formula; symmetry; case; method; remark; result
monoclinic HfO2; P21/c; P on Hf's site, with the pure elements as reservoirs; r2SCAN with HSE06 band edges; not checked against measurements; "formation energy for EF in the middle of the band gap 7.04 eV; equilibrium charge state for a mid-gap Fermi level 1 e"
3R-MoS2; -; La substitutional on Mo, with the pure elements as reservoirs; rev-vdW-DF2 with HSE06 band edges; not checked against measurements; "formation energy for EF in the middle of the band gap 2.04 eV; equilibrium charge state for a mid-gap Fermi level -1 e"
hexagonal La2O3; -; Zn interstitial, with the pure elements as reservoirs; r2SCAN with HSE06 band edges; "a lower state may be missing; not checked against measurements"; "formation energy for EF in the middle of the band gap 2.33 eV; equilibrium charge state for a mid-gap Fermi level 2 e"
C; #227; substitutional Ag, with the pure elements as reservoirs; rev-vdW-DF2 with HSE06 band edges; "not converged with the cell's size; not checked against measurements"; "formation energy for EF in the middle of the band gap 14.50 eV; equilibrium charge state for a mid-gap Fermi level 0.00 e"
cubic SrTiO3; #221; As substitutional on Sr, with the pure elements as reservoirs; HSE06; not checked against measurements; "formation energy for EF in the middle of the band gap 4.52 eV; equilibrium charge state for a mid-gap Fermi level 1 e; defect formation energy of the +1 charge state for EF at the valence band edge 2.85 eV"
YAG (Y3Al5O12); -; Cl interstitial, with the pure elements as reservoirs; HSE06; "a lower state may be missing; the guest may have taken a host atom's site; not checked against measurements"; "formation energy for EF in the middle of the band gap 5.44 eV; equilibrium charge state for a mid-gap Fermi level -1 e; defect formation energy of the +2 charge state for EF at the valence band edge 1.36 eV; defect formation energy of the -1 charge state for EF at the valence band edge 8.59 eV"
t-ZrO2; -; Mo substitutional on Zr, with the pure elements as reservoirs; r2SCAN with HSE06 band edges; not checked against measurements; "formation energy for EF in the middle of the band gap 5.33 eV; equilibrium charge state for a mid-gap Fermi level 2 e"
InSb-I; -; Mg interstitial, with the pure elements as reservoirs; HSE06; "an unsure finite-size correction; a lower state may be missing; not checked against measurements"; "formation energy for EF in the middle of the band gap 0.15 eV; equilibrium charge state for a mid-gap Fermi level 2 e; defect formation energy of the +2 charge state for EF at the valence band edge -0.21 eV"